crystal  symmetry  system  method  theoretical band gap [eV]  measured
paramontroseite vanadium(IV) oxide  Pnma, orthorhombic  -2% isotropic strain within the (001) plane  r²SCAN+SOC  0.00  unstrained VO2 (phase not stated): band gap = 0.61 eV (semiconducting phase, from analysis of transport data, electrical measurements)